Computed values

compound	case	method	remark	core-level Ir 4f7/2 binding energy (from the Fermi level, calibrated to one measured line) [eV]	core-level Ir 4f7/2 binding-energy shift (relative to the substrate's own line) [eV]	initial-state part of the Ir 4f7/2 shift (relative to the substrate's own line) [eV]	final-state (screening) part of the Ir 4f7/2 shift (relative to the substrate's own line) [eV]
bare Ir(111)	surface Ir atom (bonded to 9 Ir, and to Mo of the adsorbate; 0.2 Å above the adsorbate-free surface's top heavy atom) beside the adsorbed product of the step MoF6 → MoF5* + F*, coverage 0.98 per nm²	r²SCAN ΔSCF on r²SCAN+rVV10 geometries	its lab check passed, but had no case like this; the product may have lower forms	60.95	0.14	-0.16	0.30